DFT results

crystal & symmetry & system & theory & remark & magnetic moment [μB per atom] & expt. \\
\hline
Co2Li2TeO6 & No. 12 & - & PBE+U & - & 0.55 & - \\
RhCo4Ir3 & No. 99 & - & PBEsol & - & 0.71 & - \\
Ni8IrCoNb2 & No. 115 & - & PBEsol & doubtful: two programs disagree under PBEsol & 0.24 & - \\
Ru2CoPt4Al & P4/mmm & on the lattice of Ru2CoPt4Cu & HISS & - & 0.75 & - \\
Co7Ti & No. 225 & -2.25% (001) biaxial strain, out-of-plane dimension fixed & PBEsol & - & 0.95 & - \\
CoNi4Al5 & P3m1 & at 2 GPa & HSE06 & - & 0.26 & - \\
Al5Co4Mn & No. 123 & under uniaxial strain of -0.75% in the [100] direction & PBEsol & - & 0.18 & - \\
IrCr5 & No. 123 & (100) plane strained biaxially by -3% & r2SCAN & doubtful & 0.51 & - \\
Co3Ti5 & No. 123 & pressurized to 6 GPa & r2SCAN & - & 0.23 & - \\
FeCo & No. 164 & - & TASK & not the ground state & 2.31 & FeCo (ordered CsCl type, Pm-3m): saturation moment per atom = 2.5 μB (298 K, atomically ordered, approximate value) \\
TaV2S3Se3 & Cm & on the lattice of TaMo2S3Se3 & rev-vdW-DF2 & - & 0.24 & - \\
SnNiRe & No. 215 & pressurized to 15 GPa & r2SCAN & - & 0.16 & - \\
Au4NiPt5 & No. 123 & - & BEEF-vdW & - & 0.16 & - \\
Mn6Zr2B & No. 225 & parallel (FM) spin order & PBEsol & - & 1.20 & - \\
In3Pu & No. 221 & - & PBEsol & not the ground state; doubtful & 1.41 & - \\
Np2Te5 & No. 137 & under uniaxial strain of +1.5% in the [110] direction & mBEEF & doubtful: the k-mesh, or the interpolation on it, may be too coarse & 0.92 & - \\
MnN2O2 & No. 164 & - & rev-vdW-DF2 & - & 0.60 & - \\
Al8Fe4La & No. 139 & (001) plane strained biaxially by -1.5% & AM05 & - & 0.43 & - \\
cesium hexafluororhenate(IV) (Cs2ReF6) & No. 164 & (0001) plane strained biaxially by +1.5% & PBEsol & - & 0.33 & - \\
Cu7Co5 & No. 65 & - & r2SCAN & - & 0.77 & - \\
ZnIrF6 & P-31c & - & PBEsol & - & 0.12 & - \\
FeKSe2 & No. 15 & - & HSE06 & - & 0.00 & - \\
ReLi2Br6 & No. 162 & - & r²SCAN+rVV10 & not the ground state & 0.33 & - \\
Al3CuTi2 & No. 194 & shear strain of +3.6% between the [11-20] and [0001] directions & PBEsol & - & 0.11 & - \\
CsCl-type plutonium monosulfide & - & - & PBEsol & - & 2.90 & - \\
VSn2PtS8 & P-3m1 & spins alternating (0001) planes & r²SCAN+rVV10 & - & 0.00 & - \\
ZnRuMn2C & No. 123 & in the Mn2CoZnC lattice & vdW-DF2 & - & 1.05 & - \\
IrNdSb & No. 109 & - & HSE06 & - & 1.06 & - \\
FeRhMnHf & No. 216 & - & OFR2 & - & 1.10 & - \\
AlB2-type chromium diboride & No. 191 & - & r2SCAN & - & 0.00 & - \\
In2Cr2C & No. 194 & in the Mo2In2C lattice & PBEsol & - & 0.40 & - \\
ZrNiGeAs & No. 129 & shear strain of +2.25% between the [110] and [001] directions & TM & - & 0.07 & - \\